Calculated properties

When Mg2Ti5N4 (magnesium titanium nitride) in No. 164 is calculated with r²SCAN, the density is 4.22 g cm⁻³, the decomposition energy ΔEd (compound minus competing phases) is 54 meV per atom, the cohesive energy per atom is 5.61 eV per atom and the electronic DOS g(EF) is 0.55 per eV per atom.
We ran r2SCAN+U on Mg2WO6 in C2/c and found that its volume per atom is 11 Å3/atom.